Simulation summary

## gaseous CH2C≡CH, name: propargyl radical
CCSD(T)//ωB97X-D3(BJ) results
remark: not checked against measurements
vertical ionization energy: 8.64 eV
EA (vertical): 0.63 eV
vertical photodetachment energy of the anion: 1.42 eV

## gaseous RuCl(CO), name: carbonylchlororuthenium
B2GP-PLYP-D3(BJ)//ωB97X-D3(BJ) results
remark: not checked against measurements; a ground state's spin is unsure
vertical ionization energy: 9.40 eV
adiabatic IE: 8.60 eV
EA (vertical): 2.46 eV
adiabatic electron affinity (AEA): 2.70 eV

## gaseous BH3(OMe2), name: (dimethyl ether)trihydridoboron
PBE0-D3(BJ)//ωB97X-D3(BJ) results
remark: not checked against measurements
vertical ionization energy: 10.24 eV
adiabatic IE: 8.75 eV

## gaseous FeO2, name: iron dioxide
CCSD(T)//ωB97X-D3(BJ) results
remark: a ground state's spin is unsure
vertical ionization energy: 10.75 eV

## gaseous ZnMe(StBu), name: (tert-butanethiolato)(methyl)zinc
ωB97M-V//ωB97X-D3(BJ) results
remark: not checked against measurements
vertical ionization energy: 8.45 eV
adiabatic IE: 8.29 eV
adiabatic electron affinity (AEA): 0.00 eV
vertical photodetachment energy of the anion: 0.88 eV

## gaseous BCl3, name: boron trichloride
r2SCAN-D4//ωB97X-D3(BJ) results
remark: this method's mean absolute error is over its lab check's limit
vertical ionization energy: 11.04 eV

## gaseous SiH3Ph, name: phenylsilane
ωB97M-V//ωB97X-D3(BJ) results
remark: not checked against measurements
vertical ionization energy: 9.23 eV
adiabatic IE: 8.96 eV

## gaseous GeO2, name: germanium dioxide
CCSD(T)//ωB97X-D3(BJ) results
vertical ionization energy: 12.04 eV

## gaseous ZrCl4(CO), name: carbonyltetrachlorozirconium
B2GP-PLYP-D3(BJ)//ωB97X-D3(BJ) results
remark: not checked against measurements
vertical ionization energy: 11.54 eV
adiabatic IE: 10.54 eV
EA (vertical): 1.11 eV
adiabatic electron affinity (AEA): 1.96 eV
vertical photodetachment energy of the anion: 2.66 eV

## gaseous InMe2(Me-amd), name: (N,N'-dimethylacetamidinato)dimethylindium
ωB97M-V//ωB97X-D3(BJ) results
remark: not checked against measurements
vertical ionization energy: 7.52 eV
adiabatic IE: 7.16 eV

## gaseous SbCl2(NCO), name: dichloro(isocyanato)antimony
B2GP-PLYP-D3(BJ)//ωB97X-D3(BJ) results
remark: not checked against measurements
vertical ionization energy: 10.83 eV
adiabatic IE: 10.19 eV
EA (vertical): 0.43 eV
adiabatic electron affinity (AEA): 1.94 eV
vertical photodetachment energy of the anion: 3.57 eV

## gaseous BiOF, name: fluorooxobismuth
PBE0-D3(BJ)//ωB97X-D3(BJ) results
remark: not checked against measurements
vertical ionization energy: 10.22 eV
adiabatic IE: 9.79 eV
EA (vertical): 1.63 eV
adiabatic electron affinity (AEA): 1.84 eV
vertical photodetachment energy of the anion: 1.94 eV

## gaseous NbO2, name: niobium dioxide
PBE0-D3(BJ)//ωB97X-D3(BJ) results
remark: not checked against measurements
vertical ionization energy: 7.98 eV
EA (vertical): 1.62 eV
adiabatic electron affinity (AEA): 1.66 eV
vertical photodetachment energy of the anion: 1.71 eV

## gaseous AlOCl, name: chlorooxoaluminium
PBE0-D3(BJ)//ωB97X-D3(BJ) results
remark: not checked against measurements
vertical ionization energy: 10.07 eV
adiabatic IE: 9.81 eV
EA (vertical): 1.03 eV
adiabatic electron affinity (AEA): 1.78 eV
vertical photodetachment energy of the anion: 2.62 eV

## gaseous MoOI2, name: diiodooxomolybdenum
ωB97M-V//ωB97X-D3(BJ) results
remark: not checked against measurements; unsure, as CCSD(T) disagrees
vertical ionization energy: 8.95 eV

## gaseous ZrCpCl2, name: dichloro(cyclopentadienyl)zirconium
r2SCAN-D4//ωB97X-D3(BJ) results
remark: not checked against measurements
vertical ionization energy: 6.95 eV
adiabatic IE: 6.89 eV
EA (vertical): 0.70 eV

## gaseous SnCl3Br, name: bromotrichlorotin
PBE0-D3(BJ)//ωB97X-D3(BJ) results
remark: not checked against measurements
vertical ionization energy: 11.14 eV
adiabatic IE: 10.65 eV
EA (vertical): 1.49 eV
adiabatic electron affinity (AEA): 2.57 eV
vertical photodetachment energy of the anion: 3.65 eV

## gaseous WO2(OH)2, name: dihydroxodioxotungsten
ωB97M-V//ωB97X-D3(BJ) results
remark: not checked against measurements
vertical ionization energy: 11.27 eV
adiabatic IE: 10.67 eV
adiabatic electron affinity (AEA): 1.12 eV
vertical photodetachment energy of the anion: 2.55 eV

## gaseous FeF(CO), name: carbonylfluoroiron
B2GP-PLYP-D3(BJ)//ωB97X-D3(BJ) results
remark: not checked against measurements; spin-contaminated; not a one-electron transition, so may not be a spectrum's first strong band
vertical ionization energy: 8.99 eV

## gaseous Co(PF3)3, name: tris(trifluorophosphine)cobalt
B2GP-PLYP-D3(BJ)//ωB97X-D3(BJ) results
remark: not checked against measurements; spin-contaminated
vertical ionization energy: 8.82 eV
adiabatic IE: 7.77 eV

## gaseous MoCl6, name: molybdenum hexachloride
ωB97M-V//ωB97X-D3(BJ) results
remark: not checked against measurements
vertical ionization energy: 11.15 eV

## gaseous Si(allyl)Cl3, name: (allyl)trichlorosilane
B2GP-PLYP-D3(BJ)//ωB97X-D3(BJ) results
remark: not checked against measurements
vertical ionization energy: 9.79 eV
adiabatic IE: 9.20 eV
adiabatic electron affinity (AEA): 0.34 eV
vertical photodetachment energy of the anion: 2.56 eV

## gaseous TaCl3(NH2), name: amidotrichlorotantalum
B2GP-PLYP-D3(BJ)//ωB97X-D3(BJ) results
remark: not checked against measurements
vertical ionization energy: 6.98 eV
adiabatic IE: 6.61 eV
EA (vertical): 0.60 eV
adiabatic electron affinity (AEA): 1.32 eV
vertical photodetachment energy of the anion: 2.14 eV

## gaseous SnCl2(OH)2, name: dichlorodihydroxotin
CCSD(T)//ωB97X-D3(BJ) results
remark: not checked against measurements
vertical ionization energy: 12.13 eV
adiabatic IE: 11.07 eV
EA (vertical): 0.68 eV
adiabatic electron affinity (AEA): 1.92 eV
vertical photodetachment energy of the anion: 3.50 eV

## gaseous Ti(OEt)4, name: tetraethoxotitanium
r2SCAN-D4//ωB97X-D3(BJ) results
remark: not checked against measurements
vertical ionization energy: 8.53 eV
adiabatic IE: 8.27 eV
adiabatic electron affinity (AEA): 0.08 eV
vertical photodetachment energy of the anion: 0.74 eV

## gaseous RuI2(CO), name: carbonyldiiodoruthenium
CCSD(T)//ωB97X-D3(BJ) results
remark: not checked against measurements
vertical ionization energy: 8.56 eV
adiabatic electron affinity (AEA): 3.39 eV

## gaseous SiH(OMe)3, name: trimethoxysilane
ωB97M-V//ωB97X-D3(BJ) results
remark: not checked against measurements
vertical ionization energy: 10.57 eV
adiabatic IE: 9.75 eV

## gaseous C2H5, name: ethyl radical
ωB97M-V//ωB97X-D3(BJ) results
remark: not checked against measurements
vertical ionization energy: 8.41 eV

## gaseous SeI2, name: selenium diiodide
r2SCAN-D4//ωB97X-D3(BJ) results
remark: not checked against measurements
vertical ionization energy: 8.25 eV
adiabatic IE: 8.27 eV
adiabatic electron affinity (AEA): 2.69 eV

## gaseous FeF3, name: iron trifluoride
ωB97M-V//ωB97X-D3(BJ) results
remark: not checked against measurements
vertical ionization energy: 13.47 eV
adiabatic IE: 12.77 eV
EA (vertical): 3.17 eV
adiabatic electron affinity (AEA): 3.51 eV
vertical photodetachment energy of the anion: 3.92 eV

## gaseous Ir(CO)2, name: dicarbonyliridium
B2GP-PLYP-D3(BJ)//ωB97X-D3(BJ) results
remark: not checked against measurements
vertical ionization energy: 8.61 eV
adiabatic electron affinity (AEA): 2.37 eV
vertical photodetachment energy of the anion: 2.97 eV

## gaseous Pt(O2CH), name: (formato)platinum
CCSD(T)//ωB97X-D3(BJ) results
remark: not checked against measurements; lacks the spin-orbit correction
vertical ionization energy: 9.15 eV